Simulation summary

| Crystal | Symmetry | Method | Result |
|---|---|---|---|
| Ca₂IrCuAl | Imm2, orthorhombic | r2SCAN meta-GGA | mean Bader basin volume V_Bader of Ca 14.4 Å³; mean Bader basin volume V_Bader of Ir 36.3 Å³; mean Bader basin volume V_Bader of Cu 22.9 Å³; mean Bader basin volume V_Bader of Al 15.4 Å³ |
| LaAg₂Sb₂ | Cmcm, orthorhombic | r2SCAN+rVV10 | La 5d projected DOS at the Fermi level (states/eV per La atom) 0.37; La 4f projected DOS at the Fermi level (states/eV per La atom) 0.073; Ag 4d projected DOS at the Fermi level (states/eV per Ag atom) 0.038; Sb 5s projected DOS at the Fermi level (states/eV per Sb atom) 0.028; Sb 5p projected DOS at the Fermi level (states/eV per Sb atom) 0.31 |
| Bi₆TeO₁₂ | R3̄, rhombohedral | r2SCAN meta-GGA | bulk-to-shear modulus ratio 2.73; longitudinal elastic wave velocity (v_l) 3.45 km s⁻¹; shear wave velocity 1.71 km s⁻¹; average sound speed v_avg 1.92 km s⁻¹; Debye temperature θ_D 229 K; κ_L,min 0.61 W m-1 K-1 |
| C₂₆H₃₀N₈NiS₄ | P1̄, triclinic | r2SCAN+rVV10 | principal EFG component V_zz at the Ni site -15.9 ×10²¹ V/m²; EFG asymmetry parameter η at the Ni site 0.59; magnitude of the Ni quadrupole coupling constant 62.1 MHz; highest Ni NQR frequency 32.8 MHz |
| SrCa₂CuF₈ | P1̄, triclinic | r2SCAN+U | E above hull 57 meV per atom; theoretical density 3.84 g/cm3 |
| Sr₄Ru₄O₁₁ | Pm, monoclinic | HSE06 hybrid DFT | theoretical E_g 0.0 eV |
| Pt9CuIn2 | P4/mmm | r2SCAN meta-GGA | avg. Bader charge (Pt) -0.31 e; avg. Bader charge (Cu) 0.50 e; avg. Bader charge (In) 1.16 e |
| ScAg₂Zn₆ | Immm, orthorhombic | r2SCAN meta-GGA | Drude plasma energy ħΩ_p 5.17 eV; Fermi velocity v_F (rms) 6.78 ×10⁵ m/s; λ × ρ_0 13.5 ×10⁻¹⁶ Ω m²; minimum plasma frequency 4.85 eV; maximum plasma frequency 5.59 eV; ρλ product along the best axis 11.9 ×10⁻¹⁶ Ω m² |